Simulation summary

crystal  symmetry  system  theory  remark  computed Eg [eV]  experiment
Ge2IrLaMg(100) surface  I-4m2, no. 119  10.4-Å-thick slab  HSE06 hybrid DFT  -  0.00  -
CoO6Pt2(11-20) surface  P-31m, no. 162  10.2-Å-thick slab  HSE06 hybrid DFT  doubtful  0.61  -
C2HfSi(010) surface  Pmc2_1, no. 26  6.2-Å-thick slab  r2SCAN meta-GGA  -  0.69  -
Nb2Te3(110) surface  P2_1/m, no. 11  9.5-Å-thick slab  HISS  -  0.73  -
LaCu2Zn4  I4/mmm  (101) surface, 4.0 Å film  DFT (PBEsol)  -  0.00  -
BaCa2PSb  P4mm, no. 99  -  PBE0-1/3  -  3.36  -
Al2Se5  C2/m, no. 12  2D sheet, 1-layer slab  HSE06+D3  -  2.38  -
Al2O3(001) surface  C2/c, no. 15  11.6-Å-thick slab  sX-LDA  -  5.28  bulk Al2O3 (α, R-3c): band gap 8.8 eV (300 K)